Simulation summary

Q: What does PBE+D3(BJ) give for Sb substituting for Te in PtSeTe in P3m1 (1 in 9)?
A: The lattice constant a is 3.921 Å, the lattice constant c is 4.898 Å, the mean distance from the doped site to its 3 nearest neighbours is 2.664 Å and the change in volume per atom is -0.139 %.

Q: What does PBEsol give for O substituting for C in Nb2CSn MAX phase in P63/mmc (1 in 8)?
A: The lattice constant a is 3.239 Å, the lattice constant c is 13.66 Å, the mean distance from the doped site to its 6 nearest neighbours is 2.200 Å and the change in volume per atom is -0.124 %.